TiRhP (Pnma)
functional: r²SCAN
density: 7.36 g/cm³
energy above competing phases: -180 meV/atom
cohesive energy: 5.75 eV/atom
states at Fermi level: 0.14 per eV per atom

Be3Zr2LuB3 (#187)
functional: r²SCAN
share of sunlight that a flat surface absorbs: 42 %
plasmonic quality −ε1/ε2 at 633 nm: 0.40
reflectance at 633 nm: 59 %

YHSe (P-6m2)
functional: r2SCAN+rVV10
calculated band gap: 2.04 eV

PdY2Te2 (#164)
functional: r2SCAN+rVV10
net moment: 0.00 μB/atom